Q: What does PBEsol on HSE06 geometries give for the point defect Mg(Ti) in rutile titanium(IV) oxide (charge -1, spin 1/2, about Cs symmetry, nucleus: Ti with 6 O at 1.85 to 2.10 Å, 2.1 Å from the atom with the most spin) (remark: this charge is never the stable one)?
A: The ⁴⁷Ti isotropic hyperfine coupling constant is 2.03 MHz, the dipolar hyperfine constant T for ⁴⁷Ti (A∥ = a_iso + 2T) is -0.19 MHz, the ⁴⁷Ti quadrupolar coupling constant is -6.92 MHz and the Voronoi spin population of the atom is -0.022 electrons.